First-principles data

Within r2SCAN + spin-orbit coupling, n-type conduction in anorpiment (diarsenic trisulfide) (P-1) is found to have a Seebeck coefficient (1e+18 cm⁻³ doping, 900 K) of -715 μV K⁻¹, a Seebeck coefficient (1e+19 cm⁻³ doping, 900 K) of -517 μV K⁻¹, a Seebeck coefficient (1e+20 cm⁻³ doping, 900 K) of -320 μV K⁻¹ and a Seebeck coefficient (1e+21 cm⁻³ doping, 900 K) of -133 μV K⁻¹.
Cu₂InGaS₄ (I-42m) was studied in HSE06 + spin-orbit coupling, where its ni at 900 K equals 6.3e+15 per cm³.
Within r2SCAN+U, MnSnSb2O8 (Cmmm) (at 600 K) is found to have a cubic anharmonicity of the forces at classical thermal amplitudes as a percentage of the harmonic term of 20, a four-phonon percentage of the total scattering rate of heat-carrying phonons of 8 and a coherence contribution to lattice thermal conductivity in percent of 4.
FeGeO3 clinopyroxene (C2/c) (at 600 K) was studied in r2SCAN+U, where its lattice thermal conductivity equals 3.8 W/(m K), its isotopically pure lattice thermal conductivity equals 3.8 W/(m K), its lattice thermal conductivity κL for 100 nm grains equals 3.0 W/(m K), its phonon thermal diffusivity Dph equals 1.2 mm²/s, its isochoric heat capacity Cv equals 3.31 MJ/(m³ K) and its anharmonic phonon line width in % of frequency (heat-capacity-weighted average) equals 3.8.
Ba₂ScAlSe₅ (Cmc2₁) was studied in r2SCAN+rVV10 (remark: without LO-TO splitting), where its ω_max(Γ) equals 415 cm-1.
Sr₄Sn₄O₁₁ (P1) was studied in r2SCAN + spin-orbit coupling, where its electrical conductivity per relaxation time σ/τ of the undoped material at 900 K equals 0.0010 ×10¹⁸ per Ω m s.
Nb₂CP MAX phase was studied in r²SCAN, where its superconducting Tc (mu* = 0.10) equals 2.6 K and its superconducting Tc (mu* = 0.16) equals 0.61 K.
Au2O(SeO3)2 (Pba2) was studied in r2SCAN+rVV10, where its NN Se–O separation equals 1.71 angstrom and its NN Au–O separation equals 1.96 angstrom.
Within r2SCAN+rVV10, potassium lanthanum sulfide (R-3m) is found to have a lattice vibrational free energy at 50 K of 29 meV atom⁻¹, a lattice vibrational free energy at 100 K of 25 meV atom⁻¹, a lattice vibrational free energy at 200 K of 5 meV atom⁻¹, a lattice vibrational free energy at 298 K of -26 meV atom⁻¹, a lattice vibrational free energy at 600 K of -163 meV atom⁻¹ and a lattice vibrational free energy at 1000 K of -406 meV atom⁻¹.
Within r2SCAN + spin-orbit coupling, n-type conduction in SrCu₂O₄ (I4₁/a) (remark: The undoped crystal's own electrons and holes change the coefficient by 10 μV/K or more up to 10¹⁸ per cm³ at 600 K and up to 10¹⁹ at 900 K, and the second set's often at heavier doping and lower temperature too. Those values hang on the gap, and on giving electrons and holes the same relaxation time. r2SCAN usually makes a gap too narrow. HSE06 gives these bands a gap of 2.30 eV; The electrons are so heavy that they may hop rather than move in bands, which the calculation assumes) is found to have a Seebeck coefficient (1e+18 cm⁻³ doping, 900 K) of -192 μV K⁻¹, a Seebeck coefficient (1e+19 cm⁻³ doping, 900 K) of -451 μV K⁻¹, a Seebeck coefficient (1e+20 cm⁻³ doping, 900 K) of -416 μV K⁻¹ and a Seebeck coefficient (1e+21 cm⁻³ doping, 900 K) of -223 μV K⁻¹.
AgCoInF6 (P-31c) was studied in r2SCAN+U and HSE06, where its electronic part of the relative permittivity (εel) equals 2.30, its ionic part of the relative permittivity equals 3.68, its RI equals 1.52, its optical birefringence equals 0.051, its reflectance in the transparent region below the gap equals 0.042 and its electronic contribution to the polarizability equals 9.54 Å³ per formula unit.
Within r2SCAN + spin-orbit coupling, holes in Cd3BeSe4 (P-43m) is found to have a Seebeck coefficient (1e+18 cm⁻³ doping, 900 K) of 765 μV K⁻¹, a Seebeck coefficient (1e+19 cm⁻³ doping, 900 K) of 566 μV K⁻¹, a Seebeck coefficient (1e+20 cm⁻³ doping, 900 K) of 370 μV K⁻¹ and a Seebeck coefficient (1e+21 cm⁻³ doping, 900 K) of 187 μV K⁻¹.